ordered Ge₀.₅Si₀.₅O₂ (100) (Cmmm) (12.1 Å thick film) was studied in SCAN (remark: doubtful: it includes the strain energy of another functional's geometry), where its surface energy equals 1.4 J/m².
A neutral Ni vacancy in CoNi3Si8 (Pm-3m) (24-atom cell, from the pure elements) was studied in PBEsol, where its formation energy equals 2.6 eV.